* Ba3SbBO3 (P63/mmc): r²SCAN+rVV10 bulk elastic modulus 50 GPa
* Hf2FeCoIr2Ga2 (P-4m2): r²SCAN (remark: metallic, and in good metals electrons carry most of the heat) Pugh's ratio B/G 2.14, v_l 4.23 km s⁻¹, shear wave velocity 2.27 km s⁻¹, v_m 2.54 km s⁻¹, Debye temperature T_D 307 K, amorphous limit of the lattice thermal conductivity 0.81 W/(m·K)